{"compound": "CuCo2Pd", "space_group": "P4mm", "method": "LDA (VWN)", "net moment [μB/atom]": 0.88}
{"compound": "hexagonal CoPd", "space_group": "P6_3/mmc, hexagonal", "method": "DFT-r2SCAN", "net moment [μB/atom]": 1.15, "measured": "CoPd (phase not stated): saturation moment per atom 1.16 μB"}
{"compound": "cubic TmCd", "space_group": "Pm-3m, cubic", "method": "PBE+D3+U", "net moment [μB/atom]": 0.71}
{"compound": "CoAg2Cu", "space_group": "P2/m", "system": "-0.8% biaxial strain in the (010) plane", "method": "optB88-vdW", "net moment [μB/atom]": 0.34}
{"compound": "trigonal Fe3Co4Ni2Sn3", "space_group": "P-3m1, trigonal", "method": "DFT-PBE", "net moment [μB/atom]": 1.19}
{"compound": "γ′-Fe4C", "system": "uniaxial strain ∥ [110]: +2.4%, transverse dimensions constant", "method": "AM05", "net moment [μB/atom]": 1.62}
{"compound": "monoclinic Cu2TlSe2O10", "space_group": "C2/m, monoclinic", "method": "PBE+U", "net moment [μB/atom]": 0.07}
{"compound": "tetragonal Mn2FeCo", "space_group": "P4mm, tetragonal", "system": "under biaxial strain of +0.75% in the (110) plane", "method": "PW91", "net moment [μB/atom]": 1.70}
{"compound": "HoOs2Sn2", "space_group": "I4/mmm", "method": "DFT-PBEsol", "net moment [μB/atom]": 0.72}
{"compound": "trigonal FeNiAsBr", "space_group": "P3m1, trigonal", "method": "DFT-PBEsol", "net moment [μB/atom]": 0.51}
{"compound": "monoclinic FeC2N2S2", "space_group": "C2/m, monoclinic", "method": "DFT-HSE06", "net moment [μB/atom]": 0.57}
{"compound": "V4W4SnSi3", "space_group": "P-43m", "system": "on the lattice of V4Co4SnSi3", "method": "vdW-DF-cx", "net moment [μB/atom]": 0.23}
{"compound": "orthorhombic CrGa4", "space_group": "Immm, orthorhombic", "system": "keeping the MoGa4 lattice", "method": "DFT-PBE", "remark": "doubtful", "net moment [μB/atom]": 0.39}
{"compound": "CoNiPBr", "space_group": "P3m1", "method": "revPBE", "net moment [μB/atom]": 0.50}
{"compound": "monoclinic H2PbCr2As2O10", "space_group": "C2/m, monoclinic", "method": "DFT-PBE", "net moment [μB/atom]": 0.35}
{"compound": "trigonal CaMn2Sb2", "space_group": "P-3m1, trigonal", "system": "under biaxial strain of -2.4% in the (0001) plane", "method": "DFT-r2SCAN", "net moment [μB/atom]": 0.00}
{"compound": "hexagonal CuSc2PbO6", "space_group": "P-6m2, hexagonal", "method": "DFT (LDA)", "net moment [μB/atom]": 0.01}
{"compound": "hexagonal ScFe5", "space_group": "P6/mmm, hexagonal", "method": "DFT-PBEsol", "net moment [μB/atom]": 1.49}
{"compound": "orthorhombic Sr2NiGe2O7", "space_group": "P2_12_12, orthorhombic", "method": "DFT-r2SCAN", "net moment [μB/atom]": 0.17}
{"compound": "hexagonal Rb4CuPBr3", "space_group": "P-6m2, hexagonal", "method": "DFT-PBEsol", "net moment [μB/atom]": 0.02}
{"compound": "rhombohedral Ba3ZnMnO6", "space_group": "R-3c, rhombohedral", "method": "DFT-r2SCAN", "net moment [μB/atom]": 0.00}
{"compound": "Cu2CoNiF6", "space_group": "R-3", "method": "PBE+U", "net moment [μB/atom]": 0.10}
{"compound": "Ni", "method": "DFT (LDA)", "net moment [μB/atom]": 0.58, "measured": "saturation moment per atom 0.606 μB (at absolute zero)"}
{"compound": "rhombohedral MgCoMn3O8", "space_group": "R-3m, rhombohedral", "method": "DFT-r2SCAN", "net moment [μB/atom]": 0.92}